1. methylated amorphous SiO2 (a model of SiOCH), with 2.8 Si-CH3 and 1.4 OH per nm², reaction O-H* + Ru(PhEt)(Et-chd) → O-Ru(PhEt)(Et-chd·H)* (Ru(PhEt)(Et-chd) = (1-ethyl-1,4-cyclohexadiene)(ethylbenzene)ruthenium), 1.45 nm² cell, gas at 10 Pa: transition-state theory on HSE06-D3(BJ)//r2SCAN+rVV10 (remark: r2SCAN+rVV10 missed its lab check on sticking probabilities; a lower path may exist; one patch of a glass that a learned potential made; the slab may have a lower form; with estimated vibrations) base-10 logarithm of the unimolecular rate constant from the adsorbed state in s⁻¹ at 250 °C -1.9